Calculated properties

1T-ZrS2
functional: PBEsol
remark: the highest polar mode's
transverse optical phonon frequency at the Γ point: 323 1/cm

ZB InAs
functional: PBE
transverse optical phonon frequency at the Γ point: 199 1/cm
experiment: zone-centre TO phonon 27.1 meV (300 K)

rock-salt BaSe in Fm-3m
functional: r2SCAN
transverse optical phonon frequency at the Γ point: 107 1/cm
experiment: zone-centre TO phonon 100 cm⁻¹

fluorite-type SrF2
functional: MS2
transverse optical phonon frequency at the Γ point: 224 1/cm
experiment: zone-centre TO phonon 217 cm⁻¹ (fluorite, infrared-active F1u mode)

rock-salt KBr
functional: BLYP
transverse optical phonon frequency at the Γ point: 92.2 1/cm
experiment: zone-centre TO phonon 117 cm⁻¹

rock-salt LaS in Fm-3m
functional: optB86b-vdW
transverse optical phonon frequency at the Γ point: 265 1/cm

B2 TlBr
functional: vdW-DF3-opt2
transverse optical phonon frequency at the Γ point: 43.5 1/cm
experiment: zone-centre TO phonon 43 cm⁻¹ (table mostly at 300 K)

zircon-type HoPO4
functional: PBEsol
remark: the highest polar mode's
transverse optical phonon frequency at the Γ point: 1040 1/cm

inverse spinel NiFe2O4 in Imma
functional: PBEsol+U, on the crystal relaxed again in that, with a U of 3.5 eV on Fe and 6.2 eV on Ni
remark: the highest polar mode's
transverse optical phonon frequency at the Γ point: 662 1/cm

rock-salt CrN in Fm-3m
functional: HSEsol
transverse optical phonon frequency at the Γ point: 433 1/cm

Al2W3O12 in Pbcn
functional: HSE06+D3
remark: D3 may have made this false; the highest polar mode's
transverse optical phonon frequency at the Γ point: 1089 1/cm

portlandite (Ca(OH)2)
functional: revPBE+D3
remark: the highest polar mode's
transverse optical phonon frequency at the Γ point: 3719 1/cm

rock-salt LiBr
functional: optB88-vdW
transverse optical phonon frequency at the Γ point: 163 1/cm
experiment: zone-centre TO phonon 170.9 cm⁻¹ (300 K)

BaMnO3 in P63mc
functional: BLYP
remark: the highest polar mode's
transverse optical phonon frequency at the Γ point: 632 1/cm

rock-salt NaF in Fm-3m
functional: AM05
transverse optical phonon frequency at the Γ point: 225 1/cm
experiment: zone-centre TO phonon 239 cm⁻¹ (rock-salt, neutron scattering)

zircon-type ScPO4
functional: r2SCAN+D4
remark: the highest polar mode's
transverse optical phonon frequency at the Γ point: 1079 1/cm